DFT results

When an O atom (bonded to 2 In and 1 Ga at 1.83 to 2.20 Å) in amorphous InGaZnO_x (In/Ga/Zn molar ratio 3/2/1) (quenched sample no. 5, free of defects) is calculated with r²SCAN (remark: such values missed their lab check; a learned potential made the glass), the quadrupole coupling C_Q of ¹⁷O is 5.09 MHz and the field-gradient asymmetry η is 0.69.
We ran r²SCAN on an O atom (bonded to 1 In and 3 Zn; 2.81 Å from the defect) at an O vacancy (charge 0; the missing O was bonded to 2 In and 2 Zn; nearest metals In at 1.5 Å, Zn at 2.0 Å, In at 2.5 Å, Zn at 2.5 Å and Zn at 3.3 Å) in indium zinc oxide (amorphous, 1 In per 5 Zn) (remark: such values missed their lab check; a learned potential made the glass; includes a lasting rearrangement of the glass) and found that its quadrupole coupling C_Q of ¹⁷O is 3.83 MHz and its field-gradient asymmetry η is 0.29.
When an O atom (bonded to 2 In and 1 Ga at 1.96 to 2.13 Å) in indium gallium oxide (amorphous, 3 In per 1 Ga) (quenched sample no. 8, free of defects) is calculated with HSE06 on r²SCAN geometries (remark: such values missed their lab check; a learned potential made the glass), the quadrupole coupling C_Q of ¹⁷O is 5.09 MHz.
We ran HSE06 on r²SCAN geometries on an O atom (bonded to 1 Ga and 2 Zn; to 1 In, 1 Ga and 1 Zn without the defect; 2.83 Å from the defect) at interstitial H (charge -1; as a hydroxyl; nearest metals Zn at 2.3 Å, Zn at 2.4 Å, Ga at 2.6 Å, Zn at 2.8 Å and Ga at 3.1 Å) in amorphous InGaZnO_x (In/Ga/Zn molar ratio 1/2/1) (remark: such values missed their lab check; a learned potential made the glass; metals trap two of the electrons, and in HSE06 such forms are almost never as stable as charge +1) and found that its quadrupole coupling C_Q of ¹⁷O is 5.55 MHz.
When an O atom (bonded to 2 In, 1 Ga and 1 Zn; 2.73 Å from the defect) at an O vacancy holding one H (charge +1; as H on metal; the missing O was bonded to 2 In and 2 Zn; nearest metals Zn at 2.0 Å, In at 2.1 Å, In at 2.4 Å, Zn at 2.5 Å and Zn at 3.5 Å) in amorphous In-Ga-Zn oxide (In:Ga:Zn = 2:1:3) is calculated with r²SCAN (remark: such values missed their lab check; a learned potential made the glass), the quadrupole coupling C_Q of ¹⁷O is -2.09 MHz and the field-gradient asymmetry η is 0.69.
We ran HSE06 on r²SCAN geometries on an O atom (bonded to 3 Ga; 3.41 Å from the defect) at interstitial H (charge +1; as a hydroxyl; nearest metals Ga at 2.3 Å, Ga at 2.4 Å, Ga at 2.7 Å, Ga at 3.0 Å and Ga at 3.0 Å) in amorphous InGaZnO_x (In/Ga/Zn molar ratio 1/4/1) (remark: such values missed their lab check; a learned potential made the glass) and found that its quadrupole coupling C_Q of ¹⁷O is 6.57 MHz.
When an O atom (bonded to 2 Ga and 1 Zn at 1.83 to 1.93 Å) in gallium zinc oxide (amorphous, 5 Ga per 1 Zn) (quenched sample no. 7, free of defects) is calculated with HSE06 on r²SCAN geometries (remark: such values missed their lab check; a learned potential made the glass), the quadrupole coupling C_Q of ¹⁷O is 5.93 MHz.
We ran r²SCAN on an O atom (bonded to 1 In, 1 Ga and 2 Zn; 2.51 Å from the defect) at an O vacancy (charge +2; the missing O was bonded to 1 In, 1 Ga and 2 Zn; nearest metals Zn at 1.9 Å, Zn at 2.2 Å, Ga at 2.4 Å, In at 2.6 Å and Zn at 3.1 Å) in amorphous InGaZnO_x (In/Ga/Zn molar ratio 5/1/6) (remark: such values missed their lab check; a learned potential made the glass; the sign means little, as η is near 1) and found that its quadrupole coupling C_Q of ¹⁷O is -3.55 MHz and its field-gradient asymmetry η is 0.90.